## CH₃I/HfSi(210) (Si termination, lattice parameters b < c < a)
rev-vdW-DF2 results
shortest I–Hf bond length between adsorbate and surface: 2.93 Å
C–H bond length in the adsorbate: 1.09 Å
C–I bond length in the adsorbate: 2.19 Å